DFT results

| compound | symmetry | case | theory | result |
|---|---|---|---|---|
| rhombohedral RuMgP2 | R3m | - | PET-MAD-S 1.6 (machine-learned potential) | E_f -0.2 eV per atom |
| trigonal Ge2As2Te5 | P-3m1 | under uniaxial strain of +1.5% in the [11-20] direction | rev-vdW-DF2 | volume 28 A^3/atom |